Formula & Symmetry & Case & Theory & Remark & γ_surf [J m⁻²] \\
\hline
In3Se2S2 & C2/m & (201) face & r2SCAN & - & 0.20 \\
Ca3Ga3Ge2TaO14 & P321 & (01-11) face & r2SCAN & may be polar & 1.23 \\
CrZr2O6 & P-1 & (001) surface & r2SCAN+U+rVV10 & - & 1.19 \\
PtSnO4 & Cmmm & (010) surface & r2SCAN & - & 1.29 \\